With PBE0@PBE, we obtain for orthorhombic Ba2Hf2O5S (Pmmm) a computed smallest direct gap of 4.419 eV.